First-principles data

Within HSE06, V_Si near the SiO2/Si(110) interface (1.0 Å into the Si from interface 1, at a site bonded to 1 O + 3 Si) (remark: one site in one model; this method missed its lab check) is found to have an isotropic Si-29 hyperfine coupling constant of the atom with the largest spin density, charge state -1 of -615.4 MHz.